crystal & symmetry & system & theory & remark & result \\
\hline
NbS2Br2 & P-1 & sheet, 2 layers & r2SCAN+D3(BJ) & - & mean NN distance 2.389 angstrom; geometric thickness (center to center of the outermost atoms) 10.60 angstrom; mean interlayer distance 6.545 angstrom \\
ordered W$_{0.5}$Mo$_{0.5}$ & Cmmm, no. 65 & (100) surface, film thickness 7.9 Å & DFT-PBEsol & - & mean NN distance 2.638 angstrom; height difference between the highest and lowest nuclei in the film 6.018 angstrom; closest atom–atom distance 2.604 angstrom \\
zabuyelite (lithium carbonate) & C2/c, no. 15 & (001) surface, film thickness 11.2 Å & DFT-PBEsol & - & mean NN distance 1.488 angstrom; height difference between the highest and lowest nuclei in the film 8.796 angstrom; closest atom–atom distance 1.283 angstrom \\
K2NiF4-type Ba$_{2}$ZrS$_{4}$ & - & (100) surface, film thickness 4.9 Å & DFT-PBEsol & - & mean NN distance 2.632 angstrom; height difference between the highest and lowest nuclei in the film 3.375 angstrom; closest atom–atom distance 2.405 angstrom \\
In$_{2}$AlAs$_{2}$Sb & P3m1, no. 156 & (11$\bar{2}$0) surface, film thickness 8.7 Å & DFT-PBEsol & - & mean NN distance 2.572 angstrom; height difference between the highest and lowest nuclei in the film 7.188 angstrom; closest atom–atom distance 2.431 angstrom \\
Sn2PtSSe5 & Cm & sheet, 2 layers & rev-vdW-DF2 & - & mean NN distance 2.582 angstrom; geometric thickness (center to center of the outermost atoms) 9.283 angstrom; mean interlayer distance 5.977 angstrom \\
4H hexagonal silver & - & (0001) surface, film thickness 16.9 Å & DFT-PBE & - & mean NN distance 2.919 angstrom; height difference between the highest and lowest nuclei in the film 14.45 angstrom; closest atom–atom distance 2.919 angstrom \\
GaTe & R3m & sheet, 1 layer & rev-vdW-DF2 & - & mean NN distance 2.570 angstrom; geometric thickness (center to center of the outermost atoms) 5.015 angstrom; a 4.096 angstrom \\
W2SSe3 & Pmn21 & sheet, 2 layers & r2SCAN+D3(BJ) & - & mean NN distance 2.468 angstrom; geometric thickness (center to center of the outermost atoms) 9.879 angstrom; mean interlayer distance 6.496 angstrom \\
GaIn2H9 & P-3m1 & - & DFT-PBE & doubtful & mean NN distance 1.836 angstrom \\
γ-TiCu & - & (110) surface, film thickness 8.8 Å & DFT-PBE & - & mean NN distance 2.560 angstrom; height difference between the highest and lowest nuclei in the film 6.572 angstrom; closest atom–atom distance 2.534 angstrom \\
HfPt$_{3}$Se$_{4}$Te$_{4}$ & P3m1, no. 156 & 2D form, thickness 1 layer & r2SCAN+D3(BJ) & - & mean NN distance 2.597 angstrom; geometric thickness (center to center of the outermost atoms) 3.014 angstrom; a 7.626 angstrom \\